crystal  case  theory  remark  result
amorphous InGaO_x (In/Ga = 1/1)  O atom (neighbours Ga at 1.88 Å (which has 4 O), Ga at 1.95 Å (5 O), In at 2.09 Å (5 O)), sample 5, generated by quenching, no defect introduced, smeared by 1 eV, energy axis anchored to the peak position measured for ZnO  r²SCAN with half a core hole  not checked against measurements; a learned potential made the glass  O K-edge XAS peak cross-section (1st of 3 peaks) 1.34 Mb; σ_peak (O K-edge, 2nd of 3 peaks) 0.68 Mb; σ_peak (O K-edge XAS, peak 3 of 3) 0.73 Mb
Cu on the Ni sublattice at the coincidence-matched interface of Si-terminated NiSi2(111) and N-terminated TiN(111)  Ni-site substitutional solute 2.4 Å off the interface plane, 1 solute per 0.88 nm², 7:12 surface-cell ratio, 10.9° in-plane rotation, TiN under -2.8% and -2.8% strain  r²SCAN  not checked against measurements; an idealized interface, with no sites tried inside the TiN  energy of the segregated solute minus that of the solute on a substitutional site in bulk NiSi2 -0.61 eV
regular Si-Si bond with added H and F near the interface of SiO2 on Si0.75Ge0.25(001) strained to Si  distance from interface 1 into the Si0.75Ge0.25: 1.6 Å  HSE06  one site in one model; the passivant doesn't stay bonded at the defect; the defect moves or rebonds away from this site  M_tot (spin) for charge state +2 0.00 μB
(Bi, Sc) co-substituted perovskite BaTiO3 (2 Bi on Ba sites and 2 Sc on Ti sites per 8 formula units)  stress-free monoclinic Cm structure, one SQS configuration  r²SCAN+rVV10  not checked against measurements  average Bi bond length 2.297 Å; smallest nearest-neighbor distance around Bi 2.236 Å; effective coordination number (ECN) of bismuth 4.4; maximum bismuth offset with respect to its site in the ideal structure 0.77 Å; average Ba bond length 2.858 Å; smallest nearest-neighbor distance around Ba 2.783 Å